Computed values

Calculations on a Ga atom (neighbours O at 1.92, 1.95, 1.98, 2.07, 2.09 and 2.22 Å; nearest metal Zn at 2.97 Å) in amorphous InGaZnO4 (defect-free, quenched sample 6) with LAK ΔSCF on r2SCAN geometries (remark: not checked against measurements; a learned potential made the glass) yield a gallium 2p core-level binding energy minus its mean value in the film without defects of 0.15 eV.